First-principles data

clean Cu(111) surface, C atom (bonded to 2 H, O and C; one of 3 alike) of intact adsorbed (3-aminopropyl)triethoxysilane, coverage = 0.67/nm2 by RPBE ΔSCF on r2SCAN+rVV10 geometries (remark: not checked against measurements) → core-level C 1s binding-energy shift (relative to C bonded to 2 H, O and C in gaseous APTES, after adding the adsorbate-free surface's work function) -0.98 eV
Ti2N [P4_2/mnm, tetragonal], calcium at the titanium position by PBEsol on r2SCAN geometries (remark: not checked against measurements) → defect formation energy of dissolved Ca, chemical potentials fixed by bulk Ca and bulk Ti 3.04 eV
bare Au(111) surface, ordered monolayer of the thiol C6H5F9S (R-SH → RS* + ½ H2, R = 1H,1H,2H,2H-perfluorohexyl) by r2SCAN+rVV10 on rev-vdW-DF2 geometries (remark: this kind of calculation missed its lab check; without the metal adatoms that real thiolates bind; without the herringbone reconstruction) → surface coverage that minimizes the energy per molecule (out of 2.29, 2.75 and 3.43) 2.29 molecules/nm²
the reaction CH2C(O)O* → CHC(O)O* + H* on Rh(100) by harmonic transition-state theory on RPBE//rev-vdW-DF2 → lg(k_fwd/s⁻¹) at 200 °C 8.1, lg(k_fwd/s⁻¹) at 300 °C 9.1, lg(k_fwd/s⁻¹) at 400 °C 9.8, log10 of the reverse rate constant in s⁻¹ at 300 °C, per site at unit coverages 7.8
Re [P6_3/mmc, hexagonal], freestanding nanowire (growth direction [2-1-10], diameter 0.45 nm), 3 atoms/cell by RPBE on rescaled r2SCAN geometries (remark: functionals differ widely on its moments) → N(E_F) 1.40 states/(eV atom)
4H-SiC(000-1) with one H per top C atom, after an uptake of 1.0 HF nm⁻², 0.98 nm² surface cell by r2SCAN+rVV10 (remark: a rebuilt layer, which a real surface needn't reach; on the hexagonally stacked one of this polytype's two terraces) → number of severed backbonds in the slab cell 1
RhCl(CO)2(ads) on (Al,Rh)-terminated RhAl(110) with CH3(ads) already present at 5.9 nm⁻², surface cell area 1.01 nm² by optB88-vdW//rev-vdW-DF2 (remark: the same calculation in rev-vdW-DF2 missed its lab check on clean surfaces; it may split as it lands) → adsorption energy E_ads (negative = bound) -2.66 eV
reaction Ni(acac)* → Ni(CH3C(O)CHC(CH2)O)* + H* on Al-terminated NiAl(100), acac: acetylacetonate by optB88-vdW//rev-vdW-DF2 (remark: this method puts whole depositions too far uphill) → reaction energy at infinite separation of the adsorbed species -0.88 eV
a single O adatom on bare GaAs(110) by transition-state theory on HSE06//r2SCAN+rVV10 with r2SCAN+rVV10's prefactor (remark: the same calculation in r2SCAN+rVV10 missed its lab check on barriers; the saddle lies beneath the surface) → site-to-site jump frequency per path along the second-easiest direction at 25 °C 2.6e-27 s⁻¹, site-to-site jump frequency per path along the second-easiest direction at 100 °C 2.3e-19 s⁻¹, site-to-site jump frequency per path along the second-easiest direction at 250 °C 2.5e-10 s⁻¹, site-to-site jump frequency per path along the second-easiest direction at 400 °C 2.6e-05 s⁻¹
reaction Al(C2H5)3Cl* + Cu* → Al(C2H5)2Cl* + Cu(C2H5)* on Al/Cu-terminated θ-CuAl2(101) by rev-vdW-DF2 (remark: this method puts whole depositions too far uphill) → reaction energy at infinite separation of the adsorbed species -0.54 eV
the aqueous cleavage of the Si-C bond of Si(OSiH3)2(OH)-CH3 (a cluster model of a low-k organosilicate) by water (helped by NH3), 3 further explicit waters, etchant at 1 mol/L, associative path by PBE0-D3(BJ)/SMD//B3LYP-D4 (remark: this method missed its lab check; the change with temperature is unreliable) → log10 of the pseudo-first-order Eyring rate constant per bond in s⁻¹ at 80 °C and 1 mol/L etchant -12.4
NbAl3 [I4/mmm, tetragonal], D0₂₂ lattice compressed along [001] under uniaxial stress, transverse and shear stresses relaxed by r2SCAN meta-GGA → ρv² of the softest acoustic phonon as q → 0 (compressive strain ε = 14%) 28.4 GPa
AlN(10-10), with one OH on each top Al and one H on each top N, band of the symmetric N-C stretch of CH3 bonded to N (mixed with the rock of CH3 bonded to N; 3 modes per cell) at the reacting site after the step O-H* + Hf(NMe2)4 → O-Hf(NMe2)3* + HNMe2, 0.9 nm² cell by DFT (PBEsol) (remark: not checked against measurements; the product may have lower forms; rough, from few k-points) → total in-plane IR intensity per cell (both components added) 500 km/mol
non-crystalline In-Zn oxide of metal composition In:Zn = 1:5, Zn atom (bonded to 4 O; 3.57 Å from the defect) at an O vacancy holding one H (charge -1; as H on metal; the missing O was bonded to 2 In and 1 Zn; nearest metals In at 1.7 Å, Zn at 1.8 Å, In at 2.6 Å, Zn at 2.8 Å and In at 3.0 Å) by HSE06 on r2SCAN geometries (remark: such values missed their lab check; a learned potential made the glass; it may ionize in a larger cell; metals trap two of the electrons, and in HSE06 such forms are almost never as stable as charge +1) → ⁶⁷Zn quadrupolar coupling constant C_Q 12.8 MHz
diffusion of the pair of substitutional Ta and a vacancy on Si sites along the (211) twin boundary in C11b MoSi2 by r2SCAN meta-GGA (remark: not checked against measurements) → activation energy for migration along [1-20] 3.58 eV, activation energy for migration along [21-5] 3.96 eV, minimum migration barrier over directions, relative to the bulk value 2.36 eV
a shorted capacitor of polar (Pca21) Hf0.5Zr0.5O2 (111) between Rh(111) electrodes, 6 cation planes thick, ordered alloy, fcc Rh strained to fit the film, abrupt single-domain model, polarization counted from cubic fluorite, with 1/2 O added for each outermost cation at its top interface, polarized toward the top interface, planes counted from the interface that the polarization points away from by r2SCAN+rVV10 (remark: not checked against measurements) → local cation–anion polar displacement normal to the interface at cation plane 1 0.17 angstrom, local cation–anion polar displacement normal to the interface at cation plane 2 0.21 angstrom, local cation–anion polar displacement normal to the interface at cation plane 3 0.21 angstrom, local cation–anion polar displacement normal to the interface at cation plane 4 0.20 angstrom, local cation–anion polar displacement normal to the interface at cation plane 5 0.21 angstrom, local cation–anion polar displacement normal to the interface at cation plane 6 0.25 angstrom